Calculated properties

| Compound | Symmetry | Case | Theory | Remark | Result |
|---|---|---|---|---|---|
| TaRhGa | P63/mmc | - | r²SCAN+rVV10 | - | theoretical band gap 0.00 eV |
| Y4SeS5 | C2/m | - | DFT-HSE06 | - | theoretical band gap 1.37 eV |
| dolomite-type MgSn(BO3)2 | - | - | DFT-r2SCAN | - | density 4.51 g/cm³; energy above competing phases -22 meV/atom; cohesive energy 5.95 eV/atom |
| elpasolite K2NaCrF6 | - | - | r²SCAN+U | - | shear modulus 31 GPa; Young's modulus 78 GPa |
| Ag2BeSnS4 | I-4, No. 82 | - | DFT-r2SCAN | - | density 4.61 g/cm³; energy above competing phases 2 meV/atom; cohesive energy 3.61 eV/atom |
| Ra2Cu3O5 | Cmmm | - | r²SCAN+U | - | density 7.54 g/cm³; energy above competing phases 43 meV/atom |
| LaPtGa3 | I-4m2, No. 119 | - | r²SCAN, for the best-conducting or the mean polarisation | above a zero of ε1 at 1.68 eV that is too damped to count | energy of the lowest plasmon for the best-conducting or the mean polarisation 14.04 eV |
| double perovskite NiMnSc2O6 | - | - | r²SCAN+U | - | lowest optical vibration at Γ 93 cm⁻¹ |
| Tm2Cu2Hg | P4/mbm, No. 127 | - | r²SCAN, with independent particles | - | film's extinction coefficient k at 365 nm 2.10; film's refractive index n at 365 nm 2.43 |
| Sb3Te2 | R-3m, No. 166 | - | HSE06, intrinsic part, bands filled at 300 K | - | spin Hall conductivity in HSE06 126 ħ/e S/cm; spin Hall conductivity in HSE06 with the spin along its own flow 51 ħ/e S/cm |
| YbIn3 | Pm-3m | (110) surface | DFT-r2SCAN | - | work function 3.84 eV |
| CsFe2As2 | I4/mmm, No. 139 | - | DFT-r2SCAN | - | formation energy -0.41 eV per atom |
| BaHgS2 | Pmc21, No. 26 | temperature: 50 | Boltzmann equation in r²SCAN | - | mean lattice thermal conductivity at 50 K by the Boltzmann equation in r2SCAN 8.00 W/(m K); lattice thermal conductivity in its worst direction at 50 K by the Boltzmann equation in r2SCAN 5.59 W/(m K); ratio of the best direction's lattice thermal conductivity to the worst's at 50 K by the Boltzmann equation in r2SCAN 1.99; mean width of the phonons, as a share of their frequency, at 50 K by the Boltzmann equation in r2SCAN 0.27 %; share of the lattice thermal conductivity that is tunnelling between modes at 50 K by the Boltzmann equation in r2SCAN 0.27 % |
| Ba2Ga3Sn | Fmmm, No. 69 | (111) face | DFT-r2SCAN | - | work function 3.19 eV |
| Sc5OsZn4 | R-3m, No. 166 | (11-20) face | DFT-r2SCAN | - | work function 3.82 eV |
| Mg8V5O16 | C2/m, No. 12 | - | DFT-r2SCAN | - | theoretical band gap 0.53 eV |
| AgZn2InTe4 | I-4, No. 82 | temperature: 600, bands: hse06, carriers: electrons, doping: 19 | strained cells' stresses (r²SCAN+rVV10) | - | longitudinal modulus, as AMSET was given it 74 GPa |
| Nb2Co3Si | P63/mmc, No. 194 | - | DFT-PBEsol | - | phonon-limited resistivity at 300 K 106.0 μΩ cm |
| Sr4SeS3 | C2/m, No. 12 | (101) face | r²SCAN+rVV10 | - | surface energy 0.55 J/m² |
| AgTe5 | Cmcm, No. 63 | (021) face | r²SCAN+rVV10 | - | surface energy 0.38 J/m² |
| ZnSnAsP | I212121, No. 24 | (211) face | DFT-r2SCAN | - | surface energy 0.74 J/m² |
| Cu2CoO4 | C2/m | - | r²SCAN+U | - | magnetic moment 0.00 μB per atom |
| Hf6PtC4 | Cmcm, No. 63 | temperature: 300, mass of: C, mass: 60.0 | Boltzmann equation in r²SCAN+rVV10, with C's mass set to 60 | - | mean width of the phonons, as a share of their frequency, at 300 K by the Boltzmann equation in r2SCAN, with one element's mass changed 0.39 %; share of the lattice thermal conductivity that is tunnelling between modes at 300 K by the Boltzmann equation in r2SCAN, with one element's mass changed 1.83 %; share of the heat-carrying phonons' scattering that is by four-phonon collisions at 300 K by the Boltzmann equation in r2SCAN, with one element's mass changed 2.4 %; free path beyond which half of the heat is carried at 300 K by the Boltzmann equation in r2SCAN, with one element's mass changed 60.5 nm |
| Hf2ZrSb | Cmcm, No. 63 | spin polarisation off | DFT-r2SCAN | - | volume 22.4 Å³ per atom |